First-principles data

| formula | space group | case | functional | result | measured |
|---|---|---|---|---|---|
| AlTa | Cmmm | - | PBE | a-axis length 3.769 Å; lattice constant b 4.215 Å; unit-cell parameter c 4.231 Å; density 10.27 g/cm3; average distance from each atom to its closest neighbor 2.827 Å; minimum atomic pair distance r_min 2.827 Å | - |
| Pd4Sr2As2SbP | P4mm | - | r2SCAN | a-axis length 4.411 Å; unit-cell parameter c 10.43 Å; density 7.393 g/cm3; average distance from each atom to its closest neighbor 2.680 Å; mean Sb–neighbor distance (5 nearest neighbors) 2.672 Å | - |
| Ni3Hf | P6_3/mmc | - | PBE | a-axis length 5.276 Å; unit-cell parameter c 4.291 Å; density 11.38 g/cm3; average distance from each atom to its closest neighbor 2.525 Å; minimum atomic pair distance r_min 2.486 Å | - |
| diamond cubic Si | Fd-3m | N substituting for Si, 1 in 32 | PBE | a-axis length 5.392 Å; mean distance between the dopant and its 4 nearest neighbours 2.012 Å; change in cell volume per atom -4.104 % | - |
| Nb2SrBa3O9 | P-3m1 | W replacing Nb (WNb), 1 of 4 replaced | PBE | a-axis length 5.990 Å; unit-cell parameter c 7.683 Å; mean distance between the dopant and its 3 nearest neighbours 1.904 Å; change in cell volume per atom -1.154 % | - |
| Tl2Au | I4/mcm | Pb replacing Tl (PbTl), 6.25% Pb substitution | PBE | a-axis length 7.490 Å; unit-cell parameter c 5.710 Å; mean distance between the dopant and its 15 nearest neighbours 3.575 Å; change in cell volume per atom -0.113 % | - |
| In | Im-3m | - | PBE | a-axis length 3.795 Å; density 6.977 g/cm3; average distance from each atom to its closest neighbor 3.286 Å; minimum atomic pair distance r_min 3.286 Å | In (A6, tetragonal, I4/mmm): density = 7.28 g/cm³ (x-ray) |
| CoNi3Al4 | Im-3m | B substituting for Al, 1 in 16 | PBEsol | a-axis length 5.671 Å; mean distance between the dopant and its 8 nearest neighbours 2.303 Å; change in cell volume per atom -2.062 % | - |